* gaseous MnCp(CO)(NCMe), name: (acetonitrile)(carbonyl)(cyclopentadienyl)manganese: binary-encounter-Bethe (BEB) theory on G0W0 levels//ωB97X-D3(BJ) (remark: not checked against measurements; a ground state's spin is unsure) total electron-impact ionization cross section Q$_{ion}$(50 eV) 26.0 Å², total electron-impact ionization cross section Q$_{ion}$(70 eV) 27.8 Å², total electron-impact ionization cross section Q$_{ion}$(100 eV) 27.4 Å², total electron-impact ionization cross section Q$_{ion}$(200 eV) 22.5 Å², total electron-impact ionization cross section Q$_{ion}$(500 eV) 13.6 Å², total electron-impact ionization cross section Q$_{ion}$(1000 eV) 8.37 Å²
* reaction Rh(CH2CHCHCH2)(Cp)* → Rh(Cp)* + CH2CHCHCH2* on Rh(100): harmonic transition-state theory on RPBE//rev-vdW-DF2 (remark: it probably has a faster way to split) 300 °C reverse rate constant per site at unit coverages, log10(k/s⁻¹) -2.9, log10 of the reactive uptake coefficient per gas-surface collision at T = 300 °C 0.0
* α-PdCl2(110), reaction Pd(DME)* + 2 Cl* → Pd vacancy + PdCl2(DME)(g) (DME = 1,2-dimethoxyethane) at a top Pd atom (originally bonded to 4 Cl), 1.55 nm² cell: RPBE//r²SCAN+rVV10 (remark: not checked against measurements; a state may be metastable) E$_{des}$(etch product) 0.11 eV
* 4H-SiC (P63mc) doped with 3.8×10²⁰ cm⁻³ Sb (0.781% of the C sublattice), r2SCAN cell dimensions of the dopant-free crystal, periodic neutral dopants, h site 4-fold coordinated by Si, local point group 3m, spin-orbit effects excluded: TASK on r²SCAN geometries (remark: not checked against measurements) computed E$_C$ − E$_V$ of the undoped host 2.955 eV